DFT results

Crystal  Functional  Remark  κAF(600 K) [W/mK]
amorphous bismuth barium oxide (Ba/(Bi+Ba) = 0.36)  r2SCAN+rVV10  a learned potential made the glass; this method failed its lab check; its conductivities tend to be low  0.447